Relaxed structures from a DFT study of an adlayer of CH3CH(CH2)CH3 on Al/Cu-terminated θ-CuAl2(101)

They can include metastable forms and reference structures, such as a clean host or a free molecule. Learned potentials proposed many of the starting structures, and made any amorphous part.

A slab (Al48C24Cu24H54), relaxed in rev-vdW-DF2 with the first 30 atoms held:
150
Lattice="12.0884 0 0 -3.0221 11.6434 0 0 0 25" pbc="T T F"
Al 3.979 2.763 6
Al 10.023 2.763 6
Al 0.957 6.644 6
Al 7.001 6.644 6
Al -2.065 10.525 6
Al 3.979 10.525 6
Cu 0 1.254 6.348
Cu 6.044 1.254 6.348
Cu 3.022 5.135 6.348
Cu 9.066 5.135 6.348
Cu 0 9.016 6.348
Cu 6.044 9.016 6.348
Al 0.957 3.626 6.696
Al 7.001 3.626 6.696
Al 3.979 7.507 6.696
Al 10.023 7.507 6.696
Al 0.957 11.388 6.696
Al 7.001 11.388 6.696
Al 2.065 1.235 7.896
Al 8.11 1.235 7.896
Al -0.957 5.116 7.896
Al 5.088 5.116 7.896
Al 2.065 8.997 7.896
Al 8.11 8.997 7.896
Cu 3.022 3.607 8.244
Cu 9.066 3.607 8.244
Cu 0 7.488 8.244
Cu 6.044 7.488 8.244
Cu 3.022 11.369 8.244
Cu 9.066 11.369 8.244
Al 5.044 2.074 8.607
Al 11.082 2.067 8.599
Al 2.016 5.95 8.604
Al 8.056 5.95 8.598
Al -1.008 9.831 8.6
Al 5.038 9.832 8.605
Al 0.96 3.582 9.675
Al 7.004 3.593 9.699
Al 3.985 7.465 9.678
Al 10.025 7.464 9.679
Al 0.964 11.343 9.671
Al 7.004 11.347 9.681
Cu 8.973 2.044 10.161
Cu 2.93 2.05 10.167
Cu -0.095 5.927 10.168
Cu 5.947 5.93 10.173
Cu 2.932 9.805 10.17
Cu 8.972 9.812 10.169
Al 0.918 0.471 10.482
Al 6.958 0.467 10.485
Al 3.943 4.345 10.476
Al 9.98 4.347 10.491
Al 0.921 8.226 10.491
Al 6.953 8.238 10.488
Al 4.998 1.94 11.581
Al 11.039 1.933 11.571
Al 1.955 5.8 11.593
Al 8.028 5.836 11.557
Al -1.045 9.699 11.573
Al 4.986 9.695 11.6
Cu 3.001 0.332 11.864
Cu 9.039 0.328 11.883
Cu -0.028 4.208 11.879
Cu 6.018 4.231 11.92
Cu 3.003 8.086 11.886
Cu 9.045 8.103 11.882
Al 1.6 2.494 12.346
Al 7.657 2.506 12.312
Al 4.56 6.318 12.34
Al -1.412 6.387 12.341
Al 7.634 10.249 12.345
Al 1.613 10.273 12.333
H 6.083 5.019 14.087
C 2.231 2.111 14.228
C 8.399 2.153 14.157
H 3.294 2.418 14.243
H 9.354 2.714 14.168
C 5.308 5.813 14.157
C -0.742 6.091 14.224
H 0.222 6.637 14.244
C 2.261 9.977 14.222
C 8.337 9.975 14.219
H 3.243 10.489 14.248
H 9.249 10.605 14.231
H 8.685 1.086 14.263
H 2.236 1.017 14.408
H -0.478 5.026 14.378
H 5.886 6.726 14.41
H 2.486 8.907 14.382
H 8.697 8.936 14.363
H -0.553 9.973 14.436
H 5.591 2.105 14.471
H -0.528 2.605 14.533
H 8.536 6.005 14.48
H 5.6 9.483 14.533
H 2.602 6.565 14.592
H 3.886 4.473 15.052
H 1.489 3.895 15.196
H 7.08 11.4 15.241
H 1.184 11.561 15.223
H 6.355 0.746 15.324
H 7.346 3.641 15.294
C 4.347 5.447 15.303
H -1.842 7.636 15.254
C 6.192 1.833 15.355
C 7.534 2.555 15.362
C 1.476 2.802 15.379
C 9.114 5.82 15.402
C -1.639 6.557 15.385
H 0.153 8.684 15.437
C 0.009 9.773 15.364
C 7.419 10.357 15.392
C 1.361 10.479 15.365
C 0.021 2.349 15.454
H 9.283 4.735 15.48
C 3.227 6.467 15.496
C 6.186 9.458 15.469
H -0.038 1.255 15.58
H 6.491 8.412 15.645
H 3.647 7.461 15.723
H -0.619 10.089 16.213
H 5.596 2.061 16.254
H -0.503 2.814 16.303
H 8.489 6.127 16.257
H 2.568 6.179 16.331
H 5.517 9.755 16.293
H 5.921 4.546 16.543
C 5.116 5.29 16.623
C 8.27 2.278 16.679
C 2.181 2.534 16.715
H 9.245 2.786 16.715
H 3.233 2.857 16.688
C -0.921 6.366 16.728
H 0.051 6.883 16.748
C 2.044 10.275 16.725
C 8.186 10.296 16.72
H 9.076 10.944 16.705
H 8.454 1.196 16.793
H 3.039 10.743 16.759
H 2.168 1.455 16.945
H -0.733 5.294 16.91
H 5.573 6.251 16.912
H 2.174 9.199 16.929
H 8.528 9.265 16.916
H 4.443 4.98 17.439
H 7.677 2.613 17.546
H 1.681 3.062 17.544
H 1.439 10.703 17.541
H -1.528 6.75 17.564
H 7.551 10.61 17.564

A slab (Al48C24Cu24H54), relaxed in rev-vdW-DF2 with the first 30 atoms held:
150
Lattice="12.0884 0 0 -3.0221 11.6434 0 0 0 25" pbc="T T F"
Al 3.979 2.763 6
Al 10.023 2.763 6
Al 0.957 6.644 6
Al 7.001 6.644 6
Al -2.065 10.525 6
Al 3.979 10.525 6
Cu 0 1.254 6.348
Cu 6.044 1.254 6.348
Cu 3.022 5.135 6.348
Cu 9.066 5.135 6.348
Cu 0 9.016 6.348
Cu 6.044 9.016 6.348
Al 0.957 3.626 6.696
Al 7.001 3.626 6.696
Al 3.979 7.507 6.696
Al 10.023 7.507 6.696
Al 0.957 11.388 6.696
Al 7.001 11.388 6.696
Al 2.065 1.235 7.896
Al 8.11 1.235 7.896
Al -0.957 5.116 7.896
Al 5.088 5.116 7.896
Al 2.065 8.997 7.896
Al 8.11 8.997 7.896
Cu 3.022 3.607 8.244
Cu 9.066 3.607 8.244
Cu 0 7.488 8.244
Cu 6.044 7.488 8.244
Cu 3.022 11.369 8.244
Cu 9.066 11.369 8.244
Al 5.036 2.068 8.602
Al 11.08 2.068 8.602
Al 2.014 5.949 8.602
Al 8.058 5.949 8.602
Al -1.008 9.831 8.602
Al 5.036 9.83 8.602
Al 0.96 3.583 9.677
Al 7.004 3.583 9.677
Al 3.982 7.464 9.677
Al 10.027 7.464 9.677
Al 0.96 11.345 9.677
Al 7.004 11.345 9.678
Cu 2.927 2.044 10.168
Cu 8.971 2.044 10.168
Cu -0.095 5.925 10.168
Cu 5.949 5.926 10.168
Cu 2.927 9.807 10.168
Cu 8.971 9.807 10.168
Al 0.914 0.466 10.486
Al 6.959 0.466 10.486
Al 3.937 4.348 10.486
Al 9.981 4.347 10.486
Al 0.914 8.229 10.486
Al 6.959 8.229 10.486
Al 4.992 1.932 11.578
Al 11.037 1.932 11.578
Al 1.97 5.813 11.578
Al 8.014 5.813 11.578
Al -1.052 9.694 11.578
Al 4.993 9.694 11.579
Cu 2.997 0.328 11.884
Cu 9.041 0.328 11.884
Cu -0.026 4.209 11.884
Cu 6.019 4.209 11.884
Cu 2.997 8.09 11.884
Cu 9.041 8.09 11.884
Al 1.6 2.494 12.336
Al 7.643 2.493 12.336
Al -1.423 6.375 12.336
Al 4.622 6.375 12.336
Al 1.599 10.256 12.336
Al 7.644 10.257 12.336
C 2.283 2.123 14.2
C 8.323 2.118 14.201
H 3.25 2.662 14.239
H 9.291 2.655 14.242
C -0.743 5.998 14.2
C 5.304 6.003 14.2
H 0.225 6.534 14.242
H 6.272 6.54 14.239
C 2.281 9.881 14.2
C 8.329 9.885 14.2
H 3.248 10.42 14.241
H 9.295 10.425 14.238
H 8.582 1.044 14.318
H 2.543 1.05 14.318
H -0.484 4.924 14.316
H 5.564 4.93 14.318
H 2.543 8.808 14.316
H 8.591 8.813 14.317
H -0.521 2.024 14.456
H 5.52 2.014 14.454
H 2.5 5.909 14.456
H 8.541 5.9 14.453
H -0.522 9.773 14.453
H 5.525 9.781 14.458
H 1.186 3.63 15.29
H 7.223 3.624 15.29
H -1.84 7.504 15.292
H 4.209 7.511 15.292
H 1.179 11.383 15.291
H 7.23 11.391 15.291
H 0.231 0.721 15.402
H 6.273 0.713 15.404
C 0.058 1.807 15.37
C 6.098 1.799 15.369
C 1.39 2.547 15.38
C 7.429 2.541 15.38
H 3.251 4.603 15.401
H 9.292 4.595 15.398
C 3.079 5.689 15.37
C 9.119 5.681 15.368
C -1.636 6.42 15.38
C 4.412 6.427 15.381
H 0.233 8.471 15.4
H 6.281 8.48 15.405
C 0.056 9.557 15.368
C 6.105 9.566 15.372
C 1.387 10.301 15.38
C 7.437 10.308 15.381
H 5.471 2.069 16.235
H 11.521 2.075 16.238
H 8.494 5.949 16.235
H 2.455 5.958 16.238
H -0.57 9.824 16.235
H 5.481 9.834 16.239
C 2.11 2.301 16.713
C 8.148 2.296 16.714
C -0.918 6.172 16.714
C 5.132 6.179 16.713
C 2.106 10.055 16.713
C 8.158 10.064 16.713
H 2.307 1.223 16.846
H 8.346 1.219 16.847
H 3.077 2.825 16.757
H 9.115 2.82 16.758
H -0.722 5.094 16.845
H 5.327 5.101 16.845
H 0.049 6.694 16.759
H 6.1 6.701 16.758
H 2.305 8.977 16.845
H 8.356 8.986 16.846
H 3.072 10.579 16.758
H 9.124 10.588 16.756
H 1.5 2.641 17.566
H 7.537 2.636 17.566
H -1.529 6.511 17.566
H 4.522 6.519 17.567
H 1.495 10.393 17.566
H 7.548 10.403 17.566

A slab (Al48C28Cu24H63), relaxed in rev-vdW-DF2 with the first 30 atoms held:
163
Lattice="12.0884 0 0 -3.0221 11.6434 0 0 0 25" pbc="T T F"
Al 3.979 2.763 6
Al 10.023 2.763 6
Al 0.957 6.644 6
Al 7.001 6.644 6
Al -2.065 10.525 6
Al 3.979 10.525 6
Cu 0 1.254 6.348
Cu 6.044 1.254 6.348
Cu 3.022 5.135 6.348
Cu 9.066 5.135 6.348
Cu 0 9.016 6.348
Cu 6.044 9.016 6.348
Al 0.957 3.626 6.696
Al 7.001 3.626 6.696
Al 3.979 7.507 6.696
Al 10.023 7.507 6.696
Al 0.957 11.388 6.696
Al 7.001 11.388 6.696
Al 2.065 1.235 7.896
Al 8.11 1.235 7.896
Al -0.957 5.116 7.896
Al 5.088 5.116 7.896
Al 2.065 8.997 7.896
Al 8.11 8.997 7.896
Cu 3.022 3.607 8.244
Cu 9.066 3.607 8.244
Cu 0 7.488 8.244
Cu 6.044 7.488 8.244
Cu 3.022 11.369 8.244
Cu 9.066 11.369 8.244
Al 11.086 2.092 8.523
Al 5.058 2.071 8.596
Al 8.057 5.949 8.612
Al 2.013 5.957 8.568
Al -1.004 9.811 8.58
Al 5.042 9.842 8.605
Al 0.973 3.564 9.684
Al 6.997 3.586 9.678
Al 3.983 7.449 9.679
Al 10.029 7.45 9.693
Al 0.945 11.333 9.67
Al 7.006 11.351 9.667
Cu 3.015 2.016 10.138
Cu 8.942 2.034 10.124
Cu -0.106 5.935 10.204
Cu 5.936 5.9 10.202
Cu 2.956 9.838 10.159
Cu 8.997 9.792 10.159
Al 1.01 0.376 10.476
Al 9.978 4.333 10.505
Al 6.986 8.194 10.477
Al 0.945 8.271 10.462
Al 6.765 0.569 10.632
Al 3.963 4.248 10.563
Al 11.072 1.9 11.351
Al 2.032 5.903 11.411
Al 5.022 9.702 11.536
Al 7.985 5.779 11.597
Al -0.98 9.728 11.56
Cu 8.999 0.332 11.849
Cu 3.072 0.403 11.94
Cu 5.993 4.145 11.925
Cu 0.009 4.198 11.88
Cu 3.047 8.12 11.87
Cu 9.074 8.08 11.882
Al 1.61 2.368 12.181
Al 7.739 2.584 12.323
Al 7.637 10.252 12.258
Al 1.703 10.369 12.322
Al -1.497 6.279 12.425
Al 4.591 6.293 12.395
Al 4.89 2.012 12.836
H 0.759 4.498 13.745
H 9.784 1.776 13.804
C 1.152 3.458 13.856
C 8.909 2.439 13.966
H 9.321 3.465 14.026
H 0.223 0.79 14.133
H 2.297 8.536 14.115
H 8.695 8.719 14.086
C 2.306 9.645 14.107
C 8.444 9.802 14.055
H -2.672 10.323 14.078
H 2.191 3.666 14.159
H 3.364 9.94 14.219
H 6.827 0.546 14.43
C -1.121 6.024 14.405
C 5.073 6.1 14.353
H 8.184 6.212 14.444
H 2.285 6.256 14.419
H 6.095 6.512 14.396
H 5.724 9.475 14.413
H -0.484 10.046 14.423
H -0.079 6.375 14.533
H -1.105 4.939 14.601
H 5.178 5.028 14.591
H 5.456 11.604 14.647
H 3.293 1.676 14.715
C 4.226 2.255 14.794
H -0.711 2.949 14.772
H 3.915 3.315 14.774
C 0.358 2.784 14.989
C 7.7 0.589 15.103
C 0.555 1.276 15.065
H 4.079 7.859 15.083
H 1.607 1.002 15.232
H 9.987 7.761 15.227
H 0.05 8.542 15.211
H 7.342 11.208 15.248
C 8.213 2.018 15.258
H 6.598 8.246 15.341
C 6.335 9.312 15.318
C 0.065 9.641 15.289
C 1.503 10.146 15.321
C 7.61 10.138 15.3
H 1.485 11.246 15.265
H 7.354 2.688 15.411
C 8.657 6.088 15.433
C 2.776 6.186 15.405
C 4.17 6.803 15.384
C 10.062 6.684 15.456
H 8.687 5.007 15.65
H 2.84 5.122 15.673
H -0.028 0.856 15.896
H 7.421 0.137 16.067
H 5.672 1.242 16.083
H 2.12 6.67 16.145
C 4.857 1.968 16.183
H 6.026 3.846 16.165
H 8.004 6.556 16.185
H 5.71 9.529 16.198
H -0.487 9.92 16.201
C 0.666 3.439 16.34
H 0.478 4.52 16.317
H 9.972 1.439 16.418
C 9.121 2.135 16.488
H 9.528 3.152 16.598
H 1.722 3.289 16.607
C 2.169 9.744 16.642
C 8.385 9.913 16.606
H 9.349 10.442 16.608
H 3.226 10.05 16.676
H 3.342 0.47 16.765
C 5.414 3.233 16.841
C 4.741 6.781 16.814
H 5.809 7.034 16.846
H 2.135 8.652 16.774
H 8.591 8.842 16.755
C -1.438 6.556 16.868
H -0.412 6.952 16.919
H 0.05 2.997 17.139
C 3.845 1.359 17.169
H 4.575 3.86 17.179
H -1.411 5.502 17.185
H 4.622 5.792 17.272
H 8.566 1.892 17.41
H 3.067 2.089 17.433
H 4.206 7.505 17.45
H 1.652 10.198 17.502
H 7.799 10.264 17.472
H 10.039 7.108 17.601
H 6.023 2.989 17.727
H 4.351 1.066 18.105

A slab (Al48C28Cu24H63), relaxed in rev-vdW-DF2 with the first 30 atoms held:
163
Lattice="12.0884 0 0 -3.0221 11.6434 0 0 0 25" pbc="T T F"
Al 3.979 2.763 6
Al 10.023 2.763 6
Al 0.957 6.644 6
Al 7.001 6.644 6
Al -2.065 10.525 6
Al 3.979 10.525 6
Cu 0 1.254 6.348
Cu 6.044 1.254 6.348
Cu 3.022 5.135 6.348
Cu 9.066 5.135 6.348
Cu 0 9.016 6.348
Cu 6.044 9.016 6.348
Al 0.957 3.626 6.696
Al 7.001 3.626 6.696
Al 3.979 7.507 6.696
Al 10.023 7.507 6.696
Al 0.957 11.388 6.696
Al 7.001 11.388 6.696
Al 2.065 1.235 7.896
Al 8.11 1.235 7.896
Al -0.957 5.116 7.896
Al 5.088 5.116 7.896
Al 2.065 8.997 7.896
Al 8.11 8.997 7.896
Cu 3.022 3.607 8.244
Cu 9.066 3.607 8.244
Cu 0 7.488 8.244
Cu 6.044 7.488 8.244
Cu 3.022 11.369 8.244
Cu 9.066 11.369 8.244
Al 11.088 2.092 8.54
Al 5.037 2.059 8.591
Al 2.019 5.955 8.577
Al 8.065 5.953 8.609
Al -1.011 9.805 8.584
Al 5.036 9.841 8.594
Al 6.989 3.572 9.639
Al 0.992 3.544 9.703
Al 10.033 7.45 9.699
Al 3.974 7.473 9.694
Al 0.931 11.331 9.683
Al 7.001 11.35 9.656
Cu 8.938 2.033 10.121
Cu 3.03 2.011 10.206
Cu -0.096 5.926 10.198
Cu 5.941 5.925 10.164
Cu 2.945 9.849 10.155
Cu 8.98 9.793 10.159
Al 0.986 0.374 10.474
Al 3.969 4.257 10.542
Al 9.985 4.333 10.503
Al 6.969 8.21 10.479
Al 0.938 8.271 10.461
Al 6.726 0.599 10.678
Al 11.037 1.889 11.385
Al 2.036 5.904 11.42
Al 5.013 9.724 11.514
Al 8.006 5.804 11.564
Al -1.002 9.693 11.571
Cu 8.986 0.337 11.835
Cu 6.035 4.181 11.84
Cu 0.01 4.191 11.879
Cu 3.016 8.137 11.889
Cu 9.051 8.09 11.884
Cu 2.989 0.327 11.975
Al 1.549 2.311 12.232
Al 7.792 2.627 12.311
Al 4.611 6.327 12.333
Al 7.621 10.271 12.278
Al 1.719 10.38 12.338
Al -1.457 6.329 12.398
Al 4.838 1.972 12.507
H 0.961 4.493 13.801
H 9.709 2.029 13.932
C 1.145 3.404 13.927
H 2.631 8.479 13.998
C 2.492 9.585 14.046
C 8.788 2.622 14.075
H 8.73 8.76 14.101
C 8.442 9.833 14.073
H 3.511 10.003 14.129
H -2.688 10.386 14.072
H 11.573 0.994 14.158
H 9.109 3.677 14.155
C 5.231 6.19 14.249
H 6.154 6.794 14.212
H 2.184 3.4 14.297
H 6.921 0.569 14.408
H 4.006 3.421 14.422
C -1.079 6.065 14.37
H 2.43 6.181 14.433
H 8.238 6.392 14.428
C 4.787 2.64 14.456
H 5.723 3.217 14.527
H 5.567 5.16 14.451
H -0.017 6.348 14.494
H 5.726 9.472 14.533
H -0.294 9.726 14.451
H -1.124 4.98 14.552
H -0.827 3.223 14.721
H 8.563 0.095 14.853
H 3.044 0.582 14.886
H 1.049 0.848 14.961
C 0.078 1.35 15.017
C 0.18 2.868 14.995
C 7.694 0.682 15.185
H -1.962 7.844 15.215
H 0.356 8.234 15.167
H 4.184 7.763 15.268
C 0.298 9.324 15.291
C 1.699 9.916 15.324
C 7.635 10.154 15.341
H 1.611 11.006 15.346
H 7.337 11.211 15.29
C 8.1 2.142 15.353
C 2.958 6.012 15.388
C 8.71 6.244 15.413
C 4.33 6.679 15.397
C 10.145 6.763 15.432
C 6.37 9.318 15.416
H 7.199 2.752 15.514
H 3.057 4.927 15.529
H 6.63 8.254 15.451
H 8.68 5.165 15.634
H 5.401 1.03 15.742
C 4.628 1.809 15.737
C 3.267 1.141 15.809
H 11.671 1.01 15.935
H 2.498 1.907 15.93
H 7.322 0.24 16.122
H 2.315 6.386 16.201
H 8.09 6.748 16.168
H -0.254 9.532 16.222
H 0.517 4.562 16.328
H 5.779 9.553 16.315
C 0.481 3.466 16.378
H 9.842 1.638 16.574
C 8.969 2.307 16.607
C 2.419 9.503 16.613
H 3.459 9.859 16.631
C 8.469 9.969 16.616
H -2.67 10.524 16.565
H 3.182 0.452 16.665
H 9.336 3.338 16.717
H 2.435 8.409 16.732
H 1.443 3.126 16.786
C 4.981 6.449 16.77
C -1.368 6.587 16.846
H 8.712 8.907 16.774
H 5.135 5.375 16.945
H -0.314 6.897 16.904
H 5.957 6.942 16.857
C 4.835 2.642 17.012
H 5.806 3.159 17.017
H -0.3 3.181 17.099
H 4.047 3.405 17.113
H -1.43 5.534 17.161
H 8.392 2.055 17.512
H 1.9 9.923 17.491
H 7.914 10.32 17.501
H 4.338 6.834 17.578
H 10.152 7.186 17.577
H 4.791 1.999 17.907

A slab (Al48C28Cu24H63), relaxed in rev-vdW-DF2 with the first 30 atoms held:
163
Lattice="12.0884 0 0 -3.0221 11.6434 0 0 0 25" pbc="T T F"
Al 3.979 2.763 6
Al 10.023 2.763 6
Al 0.957 6.644 6
Al 7.001 6.644 6
Al -2.065 10.525 6
Al 3.979 10.525 6
Cu 0 1.254 6.348
Cu 6.044 1.254 6.348
Cu 3.022 5.135 6.348
Cu 9.066 5.135 6.348
Cu 0 9.016 6.348
Cu 6.044 9.016 6.348
Al 0.957 3.626 6.696
Al 7.001 3.626 6.696
Al 3.979 7.507 6.696
Al 10.023 7.507 6.696
Al 0.957 11.388 6.696
Al 7.001 11.388 6.696
Al 2.065 1.235 7.896
Al 8.11 1.235 7.896
Al -0.957 5.116 7.896
Al 5.088 5.116 7.896
Al 2.065 8.997 7.896
Al 8.11 8.997 7.896
Cu 3.022 3.607 8.244
Cu 9.066 3.607 8.244
Cu 0 7.488 8.244
Cu 6.044 7.488 8.244
Cu 3.022 11.369 8.244
Cu 9.066 11.369 8.244
Al 11.086 2.091 8.524
Al 5.057 2.071 8.597
Al 8.057 5.949 8.611
Al 2.013 5.956 8.569
Al -1.005 9.811 8.58
Al 5.042 9.842 8.604
Al 0.972 3.564 9.685
Al 6.997 3.586 9.678
Al 3.983 7.45 9.681
Al 10.028 7.45 9.693
Al 0.944 11.333 9.671
Al 7.005 11.351 9.666
Cu 3.013 2.017 10.138
Cu 8.942 2.034 10.125
Cu -0.107 5.935 10.205
Cu 5.935 5.899 10.202
Cu 2.957 9.837 10.158
Cu 8.996 9.793 10.16
Al 1.009 0.377 10.477
Al 9.979 4.332 10.505
Al 6.986 8.193 10.478
Al 0.945 8.272 10.464
Al 6.77 0.569 10.628
Al 3.958 4.251 10.561
Al 11.069 1.897 11.357
Al 2.03 5.907 11.412
Al 5.023 9.701 11.536
Al 7.983 5.777 11.597
Al -0.979 9.729 11.561
Cu 8.996 0.33 11.848
Cu 3.071 0.403 11.941
Cu 5.987 4.139 11.923
Cu 0.008 4.198 11.881
Cu 3.047 8.122 11.874
Cu 9.073 8.08 11.882
Al 1.608 2.369 12.181
Al 7.741 2.587 12.326
Al 7.637 10.256 12.26
Al 1.712 10.379 12.319
Al -1.498 6.28 12.426
Al 4.592 6.291 12.396
Al 4.885 2.012 12.84
H 0.76 4.506 13.742
H 9.783 1.811 13.817
C 1.151 3.466 13.853
C 8.905 2.47 13.976
H 9.309 3.499 14.033
H 0.205 0.802 14.133
H 2.34 8.545 14.105
H 8.697 8.728 14.092
C 2.327 9.655 14.099
C 8.444 9.811 14.057
H -2.671 10.332 14.078
H 2.191 3.672 14.154
H 3.38 9.969 14.211
H 6.831 0.568 14.446
C -1.121 6.028 14.406
C 5.085 6.102 14.351
H 8.188 6.247 14.447
H 2.296 6.261 14.425
H 6.104 6.522 14.388
H 5.72 9.502 14.421
H -0.47 9.995 14.415
H -0.075 6.37 14.531
H -1.112 4.943 14.602
H 5.199 5.032 14.593
H 3.276 1.691 14.708
H 5.463 11.636 14.663
C 4.216 2.257 14.798
H -0.71 2.965 14.774
H 3.92 3.322 14.782
C 0.358 2.795 14.989
C 7.705 0.618 15.118
C 0.547 1.286 15.063
H 4.093 7.859 15.091
H 1.599 1.004 15.221
H 10.007 7.775 15.229
H 0.098 8.504 15.203
H 7.349 11.221 15.249
C 8.21 2.05 15.268
H 6.59 8.264 15.338
C 6.334 9.33 15.322
C 0.088 9.602 15.282
C 1.515 10.138 15.313
C 7.612 10.151 15.303
H 1.474 11.237 15.258
H 7.348 2.716 15.421
C 8.659 6.117 15.435
C 2.79 6.187 15.41
C 4.185 6.802 15.388
C 10.07 6.698 15.457
H 8.675 5.037 15.652
H 2.853 5.121 15.673
H -0.031 0.868 15.898
H 7.429 0.167 16.083
H 5.652 1.23 16.088
C 4.833 1.952 16.19
H 5.996 3.833 16.206
H 8.011 6.593 16.188
H 2.135 6.668 16.154
H 5.714 9.547 16.205
H -0.47 9.869 16.193
C 0.671 3.449 16.339
H 0.481 4.529 16.317
H 9.971 1.476 16.427
C 9.12 2.172 16.498
H 9.527 3.189 16.603
H 1.728 3.301 16.602
C 2.19 9.748 16.634
C 8.389 9.924 16.607
H 9.355 10.449 16.607
H 3.318 0.441 16.738
H 3.238 10.08 16.67
C 4.761 6.773 16.814
H 5.823 7.047 16.845
H 2.183 8.655 16.762
H 8.592 8.853 16.756
C 5.381 3.21 16.869
C -1.431 6.564 16.87
H -0.401 6.949 16.921
H 0.058 3.006 17.141
C 3.813 1.327 17.158
H 4.538 3.83 17.21
H -1.414 5.509 17.186
H 4.665 5.774 17.258
H 8.566 1.931 17.42
H 3.029 2.051 17.422
H 4.214 7.476 17.463
H 1.661 10.186 17.495
H 7.807 10.278 17.474
H 10.052 7.122 17.603
H 5.984 2.956 17.756
H 4.31 1.024 18.094

A slab (Al48C28Cu24H63), relaxed in rev-vdW-DF2 with the first 30 atoms held:
163
Lattice="12.0884 0 0 -3.0221 11.6434 0 0 0 25" pbc="T T F"
Al 3.979 2.763 6
Al 10.023 2.763 6
Al 0.957 6.644 6
Al 7.001 6.644 6
Al -2.065 10.525 6
Al 3.979 10.525 6
Cu 0 1.254 6.348
Cu 6.044 1.254 6.348
Cu 3.022 5.135 6.348
Cu 9.066 5.135 6.348
Cu 0 9.016 6.348
Cu 6.044 9.016 6.348
Al 0.957 3.626 6.696
Al 7.001 3.626 6.696
Al 3.979 7.507 6.696
Al 10.023 7.507 6.696
Al 0.957 11.388 6.696
Al 7.001 11.388 6.696
Al 2.065 1.235 7.896
Al 8.11 1.235 7.896
Al -0.957 5.116 7.896
Al 5.088 5.116 7.896
Al 2.065 8.997 7.896
Al 8.11 8.997 7.896
Cu 3.022 3.607 8.244
Cu 9.066 3.607 8.244
Cu 0 7.488 8.244
Cu 6.044 7.488 8.244
Cu 3.022 11.369 8.244
Cu 9.066 11.369 8.244
Al 11.086 2.092 8.523
Al 5.058 2.071 8.596
Al 8.056 5.949 8.611
Al 2.012 5.956 8.569
Al -1.005 9.81 8.58
Al 5.042 9.842 8.604
Al 0.973 3.563 9.684
Al 6.998 3.584 9.677
Al 3.983 7.448 9.68
Al 10.028 7.449 9.693
Al 0.945 11.331 9.671
Al 7.006 11.35 9.668
Cu 3.015 2.015 10.137
Cu 8.944 2.032 10.123
Cu -0.107 5.933 10.205
Cu 5.935 5.897 10.202
Cu 2.957 9.836 10.159
Cu 8.997 9.79 10.16
Al 1.012 0.373 10.476
Al 9.979 4.33 10.504
Al 6.987 8.19 10.476
Al 0.946 8.27 10.463
Al 6.773 0.564 10.626
Al 3.959 4.249 10.56
Al 11.074 1.897 11.35
Al 2.03 5.903 11.412
Al 5.023 9.699 11.536
Al 7.983 5.774 11.596
Al -0.979 9.726 11.56
Cu 9.001 0.329 11.851
Cu 3.074 0.401 11.94
Cu 5.989 4.138 11.924
Cu 0.009 4.196 11.88
Cu 3.048 8.119 11.872
Cu 9.075 8.076 11.883
Al 1.61 2.365 12.179
Al 7.737 2.579 12.321
Al 7.636 10.247 12.26
Al 1.706 10.369 12.321
Al -1.502 6.271 12.427
Al 4.588 6.286 12.396
Al 4.886 2.009 12.84
H 0.757 4.49 13.747
H 9.782 1.772 13.8
C 1.152 3.451 13.855
C 8.908 2.435 13.963
H 9.32 3.461 14.024
H 0.222 0.781 14.122
H 2.318 8.53 14.106
H 8.693 8.707 14.087
C 2.313 9.639 14.102
C 8.441 9.79 14.057
H -2.674 10.311 14.083
H 2.19 3.659 14.16
H 3.367 9.946 14.218
H 6.828 0.541 14.429
C -1.132 6.003 14.406
C 5.069 6.089 14.354
H 2.282 6.248 14.419
H 8.175 6.206 14.437
H 6.091 6.503 14.397
H 5.721 9.466 14.415
H -0.483 9.982 14.413
H -0.088 6.349 14.539
H -1.12 4.917 14.595
H 5.176 5.017 14.591
H 5.457 11.6 14.643
H 3.287 1.678 14.715
C 4.224 2.251 14.799
H -0.71 2.936 14.769
H 3.919 3.314 14.786
C 0.358 2.771 14.986
C 7.702 0.584 15.101
C 0.556 1.263 15.056
H 4.077 7.848 15.09
H 1.608 0.987 15.22
H 9.983 7.741 15.234
H 0.078 8.493 15.212
C 8.214 2.013 15.255
H 6.591 8.235 15.342
C 6.331 9.3 15.319
C 0.072 9.592 15.284
C 1.5 10.126 15.316
C 7.607 10.125 15.303
H 1.46 11.225 15.259
H 7.341 11.195 15.252
H 7.355 2.682 15.411
C 8.643 6.074 15.427
C 2.771 6.177 15.405
C 4.167 6.79 15.387
C 10.051 6.663 15.457
H 8.666 4.993 15.639
H 2.833 5.112 15.672
H -0.025 0.839 15.886
H 7.424 0.132 16.064
H 5.664 1.22 16.08
H 2.115 6.66 16.146
C 4.853 1.95 16.186
H 6.023 3.827 16.179
H 7.99 6.543 16.179
H 5.707 9.519 16.199
H -0.487 9.867 16.192
C 0.665 3.422 16.339
H 0.473 4.502 16.32
H 9.975 1.435 16.411
C 9.124 2.13 16.485
H 9.53 3.147 16.595
H 1.721 3.275 16.606
C 2.172 9.736 16.638
C 8.383 9.897 16.607
H 9.347 10.426 16.61
H 3.222 10.065 16.674
H 3.331 0.454 16.756
C 4.738 6.762 16.816
H 5.804 7.021 16.85
H 2.162 8.643 16.768
H 8.59 8.825 16.753
C 5.416 3.207 16.853
C -1.454 6.524 16.87
H -0.426 6.916 16.928
H 0.05 2.975 17.138
C 3.837 1.338 17.167
H 4.581 3.831 17.206
H 10.657 5.468 17.181
H 4.626 5.767 17.265
H 8.571 1.885 17.407
H 3.061 2.07 17.434
H 4.198 7.476 17.459
H 1.644 10.178 17.497
H 7.798 10.245 17.475
H 10.023 7.074 17.605
H 6.032 2.953 17.732
H 4.341 1.037 18.101
